DFT results

According to r2SCAN+U, Be4CuO5 (#115) has a max. atomic moment of 0.66 Bohr magnetons and a lowest energy among non-FM spin configurations, referenced to FM of -3 meV per magnetic atom.